DFT results

Task: estimate the r2SCAN+rVV10 result for the (103) facet of TiZr₂N₃ in Immm.
Answer: γ_surf 1.79 J m⁻²

Q: What does DFT-r2SCAN give for the (112̄0) facet of Cu₂Ni₃La in P6/mmm (no spin)?
A: The electron work function is 3.79 eV.

Q: What does r2SCAN+rVV10 give for Na3HfNbSi3O12 in Cc?
A: The volume is 12.9 A^3/atom.

Q: What does DFT-r2SCAN give for the (110) facet of SnIn₂ZnN₄ in I4̄2m?
A: The γ_surf is 1.60 J m⁻².

Task: estimate the DFT-r2SCAN result for NbMo4Ni4P4 in I4/m (remark: +3.62 eV and +2.79 eV on other faces).
Answer: E_ads(C) − E_ads(O) (r2SCAN) 3.09 eV

Task: estimate the HSE06 without dispersion (on r2SCAN+rVV10's structures) result for 1T-platinum disulfide (scheme: MBD-FI, parts: layers).
Answer: E_exf (HSE06, no dispersion) -6.1 meV/Å^2

Q: What does DFT-r2SCAN give for the (011) facet of double perovskite CaSr₂TeO₆?
A: The γ_surf is 1.25 J m⁻².

Q: What does DFT-r2SCAN give for the (321) facet of tetragonal triiron boride in I4̄?
A: The γ_surf is 2.60 J m⁻².

Task: estimate the r2SCAN+rVV10 result for Al₂SrGe₂ in P3̄m1.
Answer: volume 22.9 A^3/atom

Q: What does DFT-r2SCAN give for the (112̄0) facet of Ga₂Ag₂ZrHf in P6̄m2?
A: The electron work function is 4.43 eV.

Task: estimate the RPBE result for the (10-14) surface of YZnGe in P63/mmc.
Answer: O adsorption energy (RPBE) -2.051 eV

Task: estimate the DFT-r2SCAN result for the (011̄5) facet of NiMn₃Hf₂ in R3̄m.
Answer: electron work function 3.93 eV

Q: What does DFT-r2SCAN give for the (101) surface of Li2PbGeS4 in I-42m?
A: The γ_surf is 0.34 J m⁻².

Q: What does DFT-r2SCAN give for the (213̄1) facet of Al₃NiZr₂ in R3̄m?
A: The electron work function is 3.85 eV.

Task: estimate the DFT-r2SCAN result for the (0001) facet of AlHf₄C₂N in P6₃mc.
Answer: γ_surf 2.13 J m⁻²

Task: estimate the DFT-r2SCAN result for LiCu2Sn in P63/mmc.
Answer: E_f -0.19 eV per atom

Q: What does DFT-r2SCAN give for the (100) facet of Mg₂Ca₂P₃ in C2/m?
A: The γ_surf is 0.75 J m⁻².

Task: estimate the DFT-r2SCAN result for the (112) facet of Al₄Ru₃Li in Pmmm.
Answer: γ_surf 2.02 J m⁻²

Task: estimate the r2SCAN0 result for MgSnF₆ (magnesium hexafluorostannate) in Fm3̄m.
Answer: net magnetization 0.00 μB/atom

Task: estimate the the study of a defect (r2SCAN, against HSE06's band edges) result for Rh on Sn's site in Cd2SnSiP4 in I-4.
Answer: formation energy of the defect with the Fermi level at mid-gap, under growth conditions that favour it 2.62 eV and formation energy of the defect on its preferred site (Fermi level at midgap, most favourable chemical potentials) 2.62 eV

Q: What does r2SCAN+rVV10 give for In₁₅Cd₈RhGe₈As₃₂ in P1?
A: The density is 5.64 g/cm3, the formation energy ΔE_cp relative to the most competing phases is 44 meV atom⁻¹ and the E_coh is 3.13 eV per atom.

Q: What does r2SCAN+rVV10 give for ordered BeTe₀.₇₅Se₀.₂₅ in P4̄m2?
A: The net magnetization is 0.00 μB/atom.

Task: estimate the DFT-r2SCAN result for Ni₂Ta₄C in Fd3̄m.
Answer: volume 14.0 A^3/atom

Task: estimate the DFT-r2SCAN result for RhAuSn2 in P-3m1.
Answer: E_f -0.34 eV per atom